Simulation summary

[SOGGA] La3GeS2 (P-3m1), (11-20) surface, 4.2 Å film: electron work function = 2.61 eV
[r2SCAN] MnCo4Pd (P2/m): compression modulus = 176 GPa
[LDA (VWN)] ordered Cs0.5Na2.5Bi (P3m1), neutral Na antisite on the Bi site (11-fold site), 32 atoms/cell: calculated energy gap between occupied and unoccupied states = 0.000 eV
[HSEsol] LaNi2SnP (1 0 0) (P4/nmm), 10.6-Å-thick slab: calculated electronic band gap = 0.00 eV
[mTASK] Hf2SnS5Se (Cm), sheet, 1 layer: VBM depth below vacuum = 6.67 eV
[BEEF-vdW] Tl2HgBr4 (0 0 1) (C2/m), 7.4-Å-thick slab: VBM depth below vacuum = 6.02 eV
[r2SCAN] T′-lanthanum copper oxide (I4/mmm), C-for-O substitution (6-fold site), substituted fraction x = 1/20: lattice constant a = 3.998 Å, unit cell dimension c = 12.72 Å, doped-site bond distance d_avg, averaged over the 2 nearest neighbours = 1.885 Å, relative change in volume per atom = 1.072 %
[MACE-MPA-0 (machine-learned potential)] Sr2MgRhO6 (1 0 0) (I4/m), 11.0-Å-thick slab (remark: not the ground state): γ_surf = 1.01 J/m^2
[sX-LDA] InSb3S6 (Cmc2_1), sheet, 2-layer-thick film: calculated electronic band gap = 1.71 eV
[HSE06] SrCu12 (C2/m), neutral interstitial Sr, 26 atoms/cell: average DOS within approximately ±0.4 eV of the Fermi level = 0.258 states/eV per atom
[PET-OMat-S (machine-learned potential)] CaSn4Se6 (1 0 0) (Cmm2), 8.7-Å-thick slab: γ_surf = 0.19 J/m^2
[r²SCAN+D3(BJ)-ATM] Ag2CuInS4 (I-4), (100) surface, 5.6 Å film: calculated electronic band gap = 1.17 eV
[HSE12] Cu6InO8 (Fm-3m): Poisson's ratio νH in the Hill approximation = 0.376
[SCAN] MgIn2SnO6 (R3), neutral Sn vacancy, 40-atom cell: total spin magnetic moment of the cell = 4 μB, largest atomic spin magnetic moment = 0.623 μB
[r2SCAN] GdRu2B2 (0 1 0) (Fddd), 6.7-Å-thick slab: average DOS within approximately ±0.2 eV of the Fermi level = 0.603 states/eV per atom, spin polarization P close to the Fermi level = -1.69 %, largest atomic spin magnetic moment = 6.825 μB
[PBEsol] V5Se4 (I4/m), Cd-for-vanadium substitution (7-fold site), substituted fraction x = 1/15: lattice constant a = 9.217 Å, unit cell dimension c = 3.366 Å, doped-site bond distance d_avg, averaged over the 7 nearest neighbours = 2.669 Å, relative change in volume per atom = 3.620 %